V5BiO10 in No. 12 by r²SCAN+U => average QTAIM atomic volume of Bi 24.4 Å3, average QTAIM atomic volume of V 7.3 Å3, average QTAIM atomic volume of O 12.2 Å3